We ran r²SCAN+rVV10 on the reaction Ru(PhEt)(Et-chd) → Ru(PhEt)* + Et-chd (with further changes of bonds; Ru(PhEt)(Et-chd) = (1-ethyl-1,4-cyclohexadiene)(ethylbenzene)ruthenium) on amorphous SiO₂ surface with an OH density of 4.1 nm⁻² (1.45 nm² cell) (remark: one patch of a glass that a learned potential made; other bonds change too; the slab has a lower form) and found that its partial charge of the reacting O atom at the transition state from Bader analysis is -1.45 e and its partial charge of the reacting Ru atom at the transition state from Bader analysis is 0.65 e.
We ran r²SCAN+rVV10 on H2O adsorbed on a full inhibitor layer of acetic acid (bound by AcOH + OH* → C2H3O2* + H2O; 5.7 per nm²) on Co native oxide surface model: wurtzite CoO(0001), 5.7 OH/nm², all bridging (1.40 nm² cell) (remark: this method missed its lab check on layers' densities and losses) and found that its adsorption energy for molecular (undissociated) adsorption, negative if favorable is -0.64 eV.
When the (211) twin boundary in C54 TiSi2 (with a the shortest axis and c the longest) is calculated with GGA-PBEsol (remark: not checked against measurements), the excess energy of the grain boundary per unit area is 1.681 J/m².
We ran r²SCAN + a Boltzmann size-effect model on L12 TaIr₃ ((110) top surface, current along [001], single crystal with fully diffuse surfaces) (remark: not checked against measurements; its bulk resistivity comes from a calculation that missed its lab check) and found that its thin-film resistivity at 295 K and 5 nm thickness is 18.4 μΩ cm, its thin-film resistivity at 295 K and 10 nm thickness is 13.8 μΩ cm and its thin-film resistivity at 295 K and 20 nm thickness is 11.0 μΩ cm.
When an O atom (bonded to 1 In and 3 Zn; 3.11 Å from the defect) at interstitial H (charge -1; as H on metal; nearest metals In at 1.9 Å, Ga at 2.0 Å, Zn at 2.6 Å, Ga at 3.1 Å and Zn at 3.4 Å) in a-InGaZnO₄ is calculated with LAK on r²SCAN geometries (remark: such values missed their lab check; a learned potential made the glass; usually not the lowest form at this charge), the ¹⁷O NMR quadrupolar coupling parameter C_Q is 3.01 MHz.
When a surface O atom (bonded to Hf, and to Mo of the adsorbate; accepting an H bond from O; level with the adsorbate-free surface's top heavy atom) beside the adsorbed product of the step O-H* + Mo(NtBu)2(NMe2)2 → O-Mo(NtBu)2(NMe2)* + HNMe2 on hydroxylated monoclinic HfO2(-111), with 2.3 terminal OH and 2.3 bridging OH per nm² (coverage 0.76 per nm²) is calculated with PBEsol ΔSCF on r²SCAN+rVV10 geometries (remark: its lab check passed, but had no case like this; the product may have lower forms), the O 1s XPS binding energy referred to the vacuum level of the surface before adsorption and calibrated to a single measured peak is 535.28 eV and the binding energy offset of the oxygen 1s photoemission peak from the substrate's own peak is -0.07 eV.
When HBr precursor or reactant on an unpassivated β-Si₃N₄(0001) surface (coverage 0.67 per nm², intact) is calculated with ωB97M-V//r²SCAN+rVV10 (remark: not checked against measurements; the surface is metastable, as it has a lower form; at best metastable, as a reacted form is lower in r2SCAN+rVV10), the adsorption energy E_ads (negative = exothermic) is -0.83 eV.
We ran HSE on Cu substituting for Al in alpha-Al₂O₃ (remark: this method missed its lab check) and found that its q_max (stable charge states) is 1 e and its lowest stable charge state is -2 e.
When the pre-reaction complex in the gas-phase reaction of MoCl₅ with B(OH)(OSiH₃)₂ to give Mo(OB(OSiH₃)₂)Cl₄ and HCl (doublet; second reactant: a molecular model of boron's hydroxyl; surface modeled: silica) is calculated with PBE0-D3(BJ)//ωB97X-D3(BJ) (remark: not checked against measurements), the relative enthalpy at 298 K (vs. separated reactants) is -43.1 kJ/mol.
When the reaction HfCp2Cl2 → Hf(C5H5)2Cl* + Cl* (HfCp2Cl2 = dichlorobis(cyclopentadienyl)hafnium) at a full inhibitor layer of butanethiol (bound by BuSH → C4H9S* + ½ H2; 5.7 per nm²), less one molecule per cell, on Ru (0001), bare (1.57 nm² cell, gas at 10 Pa) is calculated with transition-state theory on rev-vdW-DF2//r²SCAN+rVV10 (remark: not checked against measurements; a product has no bond to the surface, and might desorb; its electronic state is in doubt; the product can fall back, so it assumes a further step that takes 1 s; with estimated vibrations), the log10(r_net / s⁻¹) per site at 150 °C, competing reactions neglected is -26.0, the log10(r_net / s⁻¹) per site at 250 °C, competing reactions neglected is -21.5 and the log10(r_net / s⁻¹) per site at 350 °C, competing reactions neglected is -18.6.
When an ordered monolayer of the thiol C12H23F3S (R-SH → RS* + ½ H2, R = 12,12,12-trifluorododecyl) on bare (0001)-oriented cobalt surface (4.76 molecules per nm², 1 per cell) is calculated with rev-vdW-DF2 (remark: this kind of calculation missed its lab check; such tilts were far too large), the chain tilt angle from the surface normal is 34 °.
We ran r²SCAN+rVV10 on ZrO₂ in the monoclinic P21/c phase, Sc substituting on 12.5% of cation sites and F on 6.25% of anion sites (stress-free, one quasi-random Zr28Sc4O60F4 cell) and found that its Sc effective coordination number is 6.7, its average first-shell bond length of Sc is 2.146 Å, its Zr effective coordination number is 6.7, its average first-shell bond length of Zr is 2.138 Å, its O effective coordination number is 3.5 and its average first-shell bond length of O is 2.137 Å.
We ran r²SCAN+rVV10//rev-vdW-DF2 on the reaction Mo(CH2CHCH2)Cp(CO)2* → Mo(CH2CHCH2)Cp(CO)* + CO* on Mo(110) precovered with 1.7 (Cp) per nm² (1.75 nm² cell) (remark: the same calculation in rev-vdW-DF2 missed its lab check on clean surfaces' barriers; an adsorbed state may be short-lived) and found that its reaction barrier measured from the adsorbed reactant is 0.34 eV.
When Er on Si's site in 4H-SiC in P63mc (on the 2a site with 4 C neighbours at a mean 1.88 Å) is calculated with DD-RSH-CAM (remark: this method missed its lab check on levels), the ZPL energy for electron capture by the 0 charge state is 2.44 eV, the relaxation energy for electron capture in charge state 0 is 0.49 eV, the mean phonon energy E_ph for capture of an electron by the 0 charge state is 75 meV, the lower bound on the HR factor for electron capture at charge 0 is 6.5, the classical NMP barrier (e⁻ capture, initial charge state 0) is 1.97 eV and the emission maximum assuming radiative electron capture by a center of charge 0 is 1.96 eV.
When the etch step Cl2(g) → Cl (held as an anion, near the surface but with no covalent bond to it) + Cl (on the site's own Ge and its neighbour Si), with the surface's Ge-Si (the named bond) parted (the first reaction of Cl2 near the Ge-Si dimer bond of (*Si)2(*SiCl)GeCl) on Si₀.₅Ge₀.₅(100)(2×1) with one Cl per dimer atom (at a site where one Si atom starts bonded to Cl at 2.04, Ge at 2.38, Ge at 2.39, Ge at 2.46 Å, 1.22 nm² cell) is calculated with HSE06-D3(BJ)//r²SCAN+rVV10 (remark: not checked against measurements; one random arrangement of the alloy), the pre-reaction adsorption energy, negative for a bound state is -0.21 eV and the E(product) − E(separated reactants) is -0.03 eV.
We ran r²SCAN on r²SCAN+rVV10 geometries on a Hf atom (bonded to 4 Cl, and to 2 O of the surface) of intact adsorbed HfCl4 on bare monoclinic ZrO2(-111) (coverage 0.75 per nm²) (remark: partly dissociated, with a bond stretched by over 18%) and found that its Bader effective charge of hafnium in the ground state is 2.47 e, its net Bader charge of the core-ionized hafnium atom, core-hole charge included is 2.50 e and its adsorbate Bader electron gain in the core-hole state (overstates charge transfer) is 0.43.
When a freestanding 1.76-nm-thick (111)-oriented thin film of Rh in Fm3̄m (8 atomic layers, with 8 O atoms/nm² adsorbed in an ordered layer on the top face, 300 K, current along [10-1]) is calculated with r²SCAN (remark: not checked against measurements; magnetic here, unlike the bulk, perhaps spuriously; functionals differ widely on its moments), the ballistic conductance per unit width at E − E_F = -0.2 eV is 36.1 G₀/nm, the ballistic conductance per unit width at E − E_F = -0.1 eV is 35.4 G₀/nm, the ballistic conductance per unit width at E − E_F = +0.1 eV is 33.8 G₀/nm and the ballistic conductance per unit width at E − E_F = +0.2 eV is 33.0 G₀/nm.
We ran PBEsol on r²SCAN geometries on glide on (111) with slip vector 1/2[11̄0] in Ni₃Ga in Pm3̄m (between atomic planes 2.04 Å apart) (remark: not checked against measurements) and found that its unstable stacking fault energy γ_usf with relaxation only normal to the slip plane is 774 mJ/m² and its generalized stacking fault energy (GSFE) at the end of the slip path, relaxed only normal to the fault plane is 150 mJ/m².
We ran rev-vdW-DF2 on the elementary step WOF₄* + H* → WOF₃* + HF* on W(110) (remark: this method puts whole depositions too far uphill) and found that its energy change of the surface reaction, each species adsorbed on its own is 0.85 eV.
We ran ωB97M-V//r²SCAN+rVV10 on pyridine adsorbed on bare Ge(100), with buckled dimers (p(2×2)) (coverage 0.78 per nm², intact) (remark: the same calculation in r2SCAN+rVV10 missed its lab check) and found that its adsorption energy E_ads (negative = exothermic) is -1.59 eV.
When N vacancy close to the Si(111)/Si₃N₄ interface (1.2 Å into the amorphous Si3N4 from interface 2, at a site bonded to 3 Si) is calculated with r²SCAN (remark: one site in one model; the same calculation in HSE06 missed its lab check), the Hubbard U of the defect level, U_eff, with q = 0 as the middle charge state is 0.64 eV.
We ran GGA-PBEsol on V_Ta-mediated Ni_Ta diffusion in alpha-Ta (path: the lowest for long-range travel) (remark: this method missed its lab check) and found that its diffusion barrier at -1.5% volume change under isotropic (hydrostatic) strain is 1.442 eV, its diffusion barrier at +1.5% volume change under isotropic (hydrostatic) strain is 1.347 eV, its lowest migration barrier over all orientations under -2% biaxial strain in the (110) plane is 1.374 eV, its lowest migration barrier over all orientations under +2% biaxial strain in the (110) plane is 1.269 eV, its lowest migration barrier over all orientations with uniaxial stress along [100] giving -1% strain is 1.407 eV and its lowest migration barrier over all orientations with uniaxial stress along [100] giving +1% strain is 1.393 eV.
When the reaction GeH4(g) + Cl* → H* + GeH3Cl(g) (exchange with a surface group; the two bonds swap partners) at a surface Si atom that is rebonded to a step on Cl-terminated Si(001)-(2×1) stepped surface whose SB step edges are rebonded (4.73 nm² cell) is calculated with r²SCAN+rVV10 (remark: not checked against measurements), the adsorption energy prior to reaction, negative for binding is -0.25 eV, the overall reaction energy, from separated reactants to separated products is 0.24 eV, the pre-desorption reaction energy, from separated reactants to adsorbed products is 0.10 eV and the energy of desorption of the gaseous product is 0.14 eV.
When a single Rh adatom on bare CoSi2(111), ending in a Si-Co-Si trilayer is calculated with RPBE (remark: the same calculation in r2SCAN+rVV10 missed its lab check on metal adatoms), the adsorption energy referenced to the isolated gas-phase atom (negative if bound) is -5.846 eV.
When (Zn, Si)-codoped w-AlN with Zn on 16.7% and Si on 16.7% of cation sites ((0001) film at +2% biaxial strain, one quasi-random Al32Zn8Si8N48 cell) is calculated with GGA-PBEsol (remark: not checked against measurements), the ε_11^S (static, ⊥ c) is 9.61 and the clamped static relative permittivity along the c axis is 10.77.
We ran transition-state theory on r²SCAN+rVV10 on an individual Ru adatom on Ir(111) in the presence of 0.25 ML of coadsorbed S (remark: not checked against measurements; functionals disagree on its spin; the added element's arrangement is assumed; the prefactor is assumed, and may be tenfold off) and found that its hopping rate per path in the easiest direction at 25 °C is 12000 s⁻¹, its hopping rate per path in the easiest direction at 100 °C is 860000 s⁻¹, its hopping rate per path in the easiest direction at 250 °C is 1.2e+08 s⁻¹ and its hopping rate per path in the easiest direction at 400 °C is 2e+09 s⁻¹.
When an O atom (bonded to 2 In and 1 Zn; 3.21 Å from the defect) at an O vacancy (charge 0; the missing O was bonded to 3 In; nearest metals In at 1.8 Å, In at 1.9 Å, In at 2.7 Å, Zn at 3.0 Å and Zn at 3.3 Å) in In-Zn-O in the amorphous phase (In:Zn at. ratio 1:1) is calculated with r²SCAN (remark: not checked against measurements; a learned potential made the glass; with the core hole its sign may differ), the initial-state O 1s core-level binding energy shift relative to the O average in the defect-free film is -0.20 eV and the ΔE_B(O 1s, initial state) with respect to the same site in the defect-free cell is 0.03 eV.
When ZrCl₃(O₂CH) → ZrCl₂(O₂CH) + Cl (gas phase) is calculated with ωB97M-V//ωB97X-D3(BJ) (remark: not checked against measurements), the BDE at 0 K is 4.65 eV.
When a Na interstitial defect in GaP is calculated with HSE (remark: a lower state may be missing; this method missed its lab check), the q_max (stable charge states) is 1 e and the lowest stable charge state is 0.00 e.
We ran ωB97X-D3(BJ) on gaseous GeH2(vinyl)⁻ (singlet, anion of: dihydrido(vinyl)germanium) and found that its Hirshfeld charge of the germanium atom is -0.30 e, its Hirshfeld atomic charge of each terminal H bound to the Ge centre is -0.15 e and its Hirshfeld group charge q(CH=CH₂) is -0.39 e.
We ran DD-RSH-CAM on Ti substituting for Al in ordered In₀.₁₂₅Al₀.₈₇₅N in Cm (an ordered alloy, on the 4b site with 4 N neighbours at a mean 1.90 Å) (remark: less sure for a partly filled d or f shell; this method missed its lab check) and found that its (+/0) donor level above the valence band is 3.57 eV and its (+/0) donor level below the conduction band is 1.65 eV.
We ran rev-vdW-DF2//r²SCAN+rVV10 on the removal of one surface atom as H2O(g) on initially bare MgO(100), after adsorbing 11.4 HBr per nm² (1.41 nm² cell) (remark: not checked against measurements; a rebuilt layer, which a real surface needn't reach; an upper bound) and found that its ΔE_removal at the most favorable site found, with any ligands drawn from the surface is 0.90 eV.